According to DFT (PBEsol), ZrSi2O6 [C222] has a D_calc of 2.613 g/cm3, a mean nearest-neighbour (NN) spacing of 1.660 angstrom, a lattice parameter along the a axis of 5.188 angstrom, a b-axis lattice constant of 9.919 angstrom, a cell parameter along the c axis of 6.011 angstrom and an average of the 4 shortest interatomic distances from the Zr site of 1.948 angstrom.

At the DFT (PBEsol) level, hexagonal Cd3Y2Pb3 [P-6m2] shows a D_calc of 8.638 g/cm3, a mean nearest-neighbour (NN) spacing of 3.055 angstrom, a lattice parameter along the a axis of 5.090 angstrom, a cell parameter along the c axis of 9.737 angstrom and a mean first-shell distance ⟨R⟩ for the Pb site of 3.317 angstrom.

At the DFT (PBE) level, CuZnO2 [P3m1] shows a D_calc of 5.521 g/cm3, a mean nearest-neighbour (NN) spacing of 1.970 angstrom, a lattice parameter along the a axis of 3.237 angstrom, a cell parameter along the c axis of 5.335 angstrom and an average of the 4 shortest interatomic distances from the Cu site of 1.987 angstrom.

According to DFT (PBEsol), luzonite-type In0.75Ga0.25As [P-43m] ((001) plane strained biaxially by -1.5%) has a D_calc of 5.610 g/cm3, a mean nearest-neighbour (NN) spacing of 2.528 angstrom, a shortest Ga nearest-neighbour distance of 2.474 angstrom, a distance from gallium to the furthest atom in its first coordination sphere of 2.474 angstrom and an out-of-plane strain normal to (001) of 1.638 %.

At the DFT-LDA level, 4H-Au [P63/mmc] shows a D_calc of 19.74 g/cm3, a mean nearest-neighbour (NN) spacing of 2.845 angstrom, a lattice parameter along the a axis of 2.845 angstrom, a cell parameter along the c axis of 9.457 angstrom and an average of the 12 shortest interatomic distances from the Au site of 2.862 angstrom. In experiments on Au (fcc, Fm-3m), the density is 19.32 g/cm³ (273 K).

According to DFT (PBE), rhombohedral CsTlPtCl3Br3 [R3m] has a D_calc of 4.838 g/cm3, a mean nearest-neighbour (NN) spacing of 2.670 angstrom, a lattice parameter along the a axis of 7.501 angstrom, a cell parameter along the c axis of 18.56 angstrom and an average of the 12 shortest interatomic distances from the Tl site of 3.782 angstrom.

At the DFT (PBEsol) level, hexagonal Y2TlAs3 [P-6m2] shows a D_calc of 6.832 g/cm3, a mean nearest-neighbour (NN) spacing of 2.880 angstrom, a lattice parameter along the a axis of 4.062 angstrom, a cell parameter along the c axis of 10.32 angstrom and an average of the 6 shortest interatomic distances from the Tl site of 2.938 angstrom.

According to DFT (PBEsol), spinel MnTi2O4 (+0.5% [110] uniaxial strain) has a D_calc of 4.699 g/cm3, a mean nearest-neighbour (NN) spacing of 1.993 angstrom, a shortest Mn nearest-neighbour distance of 1.975 angstrom, a distance from manganese to the furthest atom in its first coordination sphere of 1.976 angstrom and an average Poisson strain of -0.191 %. As measured, unstrained MnTi2O4 (spinel, Fd-3m) has a density of 4.37 g/cm³ (pycnometry).

According to PBE+D3(BJ), monoclinic HgBiO2 [P21/m] has a D_calc of 10.14 g/cm3, a b-axis lattice constant of 3.490 angstrom, a lattice parameter β (conventional cell) of 108.0 deg and a shortest interatomic distance involving Bi of 2.136 angstrom.

At the DFT (PBEsol) level, monoclinic PbGe3 [C2/m] shows a D_calc of 6.542 g/cm3, a mean nearest-neighbour (NN) spacing of 2.531 angstrom, a lattice parameter along the a axis of 14.10 angstrom, a b-axis lattice constant of 4.226 angstrom, a cell parameter along the c axis of 7.341 angstrom and a lattice parameter β (conventional cell) of 99.43 deg.

At the DFT-LDA level, KLaHf2O6 [P4/mmm] shows a D_calc of 7.894 g/cm3, a mean nearest-neighbour (NN) spacing of 2.181 angstrom, a lattice parameter along the a axis of 4.030 angstrom, a cell parameter along the c axis of 8.171 angstrom and an average of the 6 shortest interatomic distances from the Hf site of 2.038 angstrom.

According to DFT (PBE), tetragonal CaOsO2Te [P4/mmm] has a D_calc of 6.987 g/cm3, a mean nearest-neighbour (NN) spacing of 2.320 angstrom, a lattice parameter along the a axis of 3.980 angstrom, a cell parameter along the c axis of 5.850 angstrom and an average of the 6 shortest interatomic distances from the Te site of 2.851 angstrom.